Simulation summary

1. cubic Lu2O3(110)/cubic NiAl(110) interface: r2SCAN+rVV10 (remark: this method missed its lab check) bulk static ε_r of the film material along the surface normal 11.8, bulk-crystal electronic permittivity of the film material in the film's out-of-plane direction 3.94
2. trigonal SiO2(10-10)/hexagonal Ru(0001) interface: r2SCAN+rVV10 (remark: this method missed its lab check) bulk static ε_r of the film material along the surface normal 4.51, bulk-crystal electronic permittivity of the film material in the film's out-of-plane direction 2.43
3. P42/nmc ZrO2(001) on Fm-3m Cu(100): r2SCAN+rVV10 (remark: this method missed its lab check) bulk static ε_r of the film material along the surface normal 18.1, bulk-crystal electronic permittivity of the film material in the film's out-of-plane direction 4.73
4. hexagonal AlN(11-20)/bcc Nb(100) interface: r2SCAN+rVV10 (remark: this method missed its lab check) bulk static ε_r of the film material along the surface normal 7.74, bulk-crystal electronic permittivity of the film material in the film's out-of-plane direction 4.19
5. tetragonal LaOCl(001)/hexagonal WN(10-10) interface: r2SCAN+rVV10 (remark: this method missed its lab check) bulk static ε_r of the film material along the surface normal 10.5, bulk-crystal electronic permittivity of the film material in the film's out-of-plane direction 3.95
6. orthorhombic SrHfO3(010)/fcc Pd(100) interface: r2SCAN+rVV10 (remark: this method missed its lab check) bulk static ε_r of the film material along the surface normal 29.0, bulk-crystal electronic permittivity of the film material in the film's out-of-plane direction 4.09
7. monoclinic HfO2(10-1)/bcc Mo(110) interface: r2SCAN+rVV10 (remark: this method missed its lab check) bulk static ε_r of the film material along the surface normal 16.1, bulk-crystal electronic permittivity of the film material in the film's out-of-plane direction 4.43
8. cubic Y2O3(110)/cubic RuAl(110) interface: r2SCAN+rVV10 (remark: this method missed its lab check) bulk static ε_r of the film material along the surface normal 12.5, bulk-crystal electronic permittivity of the film material in the film's out-of-plane direction 3.78
9. orthorhombic SrZrO3(010)/hexagonal WC(10-10) interface: r2SCAN+rVV10 (remark: this method missed its lab check) bulk static ε_r of the film material along the surface normal 36.0, bulk-crystal electronic permittivity of the film material in the film's out-of-plane direction 4.25
10. monoclinic Al2O3(100)/cubic NiAl(110) interface: r2SCAN+rVV10 (remark: this method missed its lab check) bulk static ε_r of the film material along the surface normal 8.03, bulk-crystal electronic permittivity of the film material in the film's out-of-plane direction 3.01
11. zircon-type HfSiO4(101)/bcc W(110) interface: r2SCAN+rVV10 (remark: this method missed its lab check) bulk static ε_r of the film material along the surface normal 11.4, bulk-crystal electronic permittivity of the film material in the film's out-of-plane direction 3.77
12. hexagonal BN(0001)/fcc Al(111) interface: r2SCAN+rVV10 (remark: this method missed its lab check) bulk static ε_r of the film material along the surface normal 3.34, bulk-crystal electronic permittivity of the film material in the film's out-of-plane direction 2.77
13. orthorhombic LaScO3(100)/orthorhombic SrRuO3(100) interface: r2SCAN+rVV10 (remark: this method missed its lab check) bulk static ε_r of the film material along the surface normal 28.2, bulk-crystal electronic permittivity of the film material in the film's out-of-plane direction 4.65
14. perovskite YScO3(100)/rutile RuO2(100) interface: r2SCAN+rVV10 (remark: this method missed its lab check) bulk static ε_r of the film material along the surface normal 20.6, bulk-crystal electronic permittivity of the film material in the film's out-of-plane direction 4.44
15. P4/nmm BiOCl(001) on P63/mmc Ti(10-11): r2SCAN+rVV10 (remark: this method missed its lab check) bulk static ε_r of the film material along the surface normal 11.8, bulk-crystal electronic permittivity of the film material in the film's out-of-plane direction 4.77
16. cubic La2Hf2O7(110)/cubic Ir(110) interface: r2SCAN+rVV10 (remark: this method missed its lab check) bulk static ε_r of the film material along the surface normal 24.9, bulk-crystal electronic permittivity of the film material in the film's out-of-plane direction 4.33
17. cubic BaF2(111)/tetragonal WSi2(110) interface: r2SCAN+rVV10 (remark: this method missed its lab check) bulk static ε_r of the film material along the surface normal 7.33, bulk-crystal electronic permittivity of the film material in the film's out-of-plane direction 2.30
18. P63/m Si3N4(0001) on Fm-3m Pd(111): r2SCAN+rVV10 (remark: this method missed its lab check) bulk static ε_r of the film material along the surface normal 7.77, bulk-crystal electronic permittivity of the film material in the film's out-of-plane direction 4.09
19. monoclinic Y2SiO5(20-1)/cubic CoSi2(111) interface: r2SCAN+rVV10 (remark: this method missed its lab check) bulk static ε_r of the film material along the surface normal 10.8, bulk-crystal electronic permittivity of the film material in the film's out-of-plane direction 3.33
20. tetragonal HfO2(001) (distorted by relaxation)/hexagonal Ru(10-11) interface: r2SCAN+rVV10 (remark: this method missed its lab check) bulk static ε_r of the film material along the surface normal 16.9, bulk-crystal electronic permittivity of the film material in the film's out-of-plane direction 4.48
21. Ia-3 Lu2O3(110) on Im-3m Ta(110): r2SCAN+rVV10 (remark: this method missed its lab check) bulk static ε_r of the film material along the surface normal 11.8, bulk-crystal electronic permittivity of the film material in the film's out-of-plane direction 3.94
22. orthorhombic AlGaN2(010)/cubic TaC(100) interface: r2SCAN+rVV10 (remark: this method missed its lab check) bulk static ε_r of the film material along the surface normal 8.62, bulk-crystal electronic permittivity of the film material in the film's out-of-plane direction 4.74
23. trigonal La2O3(0001)/cubic Ir(110) interface: r2SCAN+rVV10 (remark: this method missed its lab check) bulk static ε_r of the film material along the surface normal 24.9, bulk-crystal electronic permittivity of the film material in the film's out-of-plane direction 4.42
24. orthorhombic YF3(010)/cubic TiN(100) interface: r2SCAN+rVV10 (remark: this method missed its lab check) bulk static ε_r of the film material along the surface normal 8.93, bulk-crystal electronic permittivity of the film material in the film's out-of-plane direction 2.59